Crystal; Symmetry; System; Functional; Remark; Result
trigonal CdS2TeZn2(11-20); #156; 4.1 Å thick film; HISS; doubtful: it includes the strain energy of another functional's geometry; surface formation energy 0.26 J/m²
triclinic MoN2Na4O2; #2; -; GAM; -; calculated bandgap 2.33 eV
monoclinic HgNaSe; #12; neutral Xe interstitial (Xe_i), 24 atoms/cell; DD-r²SCANH; doubtful: the cell, or its vacuum, may be too small for this result; "calculated largest gap near EF 2.050 eV; calculated electronic gap between occupied and empty levels 2.050 eV"
orthorhombic phosphorus pentabromide (PBr5); #57; (010) face, 8.8 Å thick film; DFT-r2SCAN; -; ionization potential 6.44 eV
Pd2AuCuSn4; -; (10-10) film, about 11 Å thick; optPBE-vdW; -; average DOS within approximately ±0.2 eV of the Fermi level 0.513 states/eV per atom
monoclinic ordered GaAs0.5Sb0.5(100); #4; 11.4 Å thick film; DFT-r2SCAN; -; "⟨dNN⟩ 2.567 Å; geometric slab thickness excluding atomic radii 11.48 Å; minimum atomic pair distance r_min 2.445 Å"
triclinic BiNO5Sr; #1; neutral O vacancy (V_O) (site 6 of 6), 32-site supercell, all Δμ = 0 relative to the elemental phases; SevenNet-l3i5 (machine-learned potential); -; formation energy 1.20 eV
hexagonal Mg3Pd; #185; neutral Mg vacancy (V_Mg) (site 2 of 4), 24 atoms/cell; DFT-r2SCAN; -; "average displacement of first-nearest-neighbor atoms away from the defect site -0.146 Å; max. displacement of host atoms 0.777 Å"